1. calcium ferrite-type magnesium aluminate (Pnma), Li atom occupying a Mg lattice site, in the growth that favours it most: r²SCAN with HSE06 band edges (remark: further charges may be stable) energy of formation for net charge 0 with the electron chemical potential at the VBM 1.47 eV, energy of formation for net charge -1 with the electron chemical potential at the VBM 2.83 eV
2. S₂SeZn₃ (Cc), (133̄) facet, top layer S2SeZn3, then S2SeZn3, from the bulk band edges: DFT-HSE06 ionization energy 6.57 eV